Simulation summary

- a free-standing (001) film of 4 cation layers cut from polar orthorhombic (Pca21) ZrO2, polar axis c, with 1 × (F⁻ added on the positive face and O replaced by F on the negative face) per 27 Å² cell: LDA on r2SCAN+rVV10 geometries (remark: not checked against measurements; rough, as the bare film leaves this phase) energy change relative to the clean slab per surface charge pair added, with HF uptake and H₂O release (negative if favourable) -2.091 eV